DFT results

Calculations on a Zn atom (bonded to 4 O; 2.47 Å from the defect) at interstitial H (charge -1; as a hydroxyl; nearest metals Ga at 2.3 Å, Zn at 2.5 Å, Ga at 2.7 Å, Ga at 2.8 Å and Zn at 3.0 Å) in a-InGaZnO4 at a low density of 4.75 g/cm³ with r2SCAN (remark: such values missed their lab check; a learned potential made the glass; it may ionize in a larger cell; metals trap two of the electrons, and in HSE06 such forms are almost never as stable as charge +1; includes a lasting rearrangement of the glass) yield a ⁶⁷Zn quadrupole coupling C_Q (eQV_zz/h) of 18.1 MHz and an asymmetry parameter η of the electric field gradient tensor of 0.27.